Simulation summary

| Crystal | Space group | Theory | Electronic DOS in a window of about ±0.4 eV centered on the Fermi energy [states/eV per atom] |
|---|---|---|---|
| Ca2RuZn3 | R-3m | HSE06 hybrid DFT | 0.406 |